Calculated properties

Formula	Case	Method	Remark	ΔE for filling V_O with ½N<sub>2</sub> (q = 0 → -1, E<sub>F</sub> = E<sub>CBM</sub>, negative if favorable) [eV]	ΔE for filling V_O with ½N<sub>2</sub> (q = +2 → -1, E<sub>F</sub> = E<sub>CBM</sub>, negative if favorable) [eV]
single N-for-O substitution in an amorphous InGaZnO<sub>4</sub> model obtained by cooling at 3 K ps⁻¹	O position, pre-defect bond distances (Å): 1.88 (Ga), 2.02 (Zn), 2.10 (Zn), 2.29 (In)	HSE06	a learned potential made the glass; not checked against measurements, and a related check on crystals missed; one site in one model	-0.13	0.25